Calculated properties

Task: estimate the HSE06 hybrid DFT result for a free-standing 2D crystal of rhombohedral diantimony trisulfide (space group R-3m, no. 166) (3 layers).
Answer: valence band maximum below the vacuum level 5.77 eV

Q: What does DFT (PBE) give for a (010) slab of iridarsenite (iridium diarsenide) (space group P21/c, no. 14) (6.1 Å film)?
A: The valence band maximum below the vacuum level is 4.99 eV.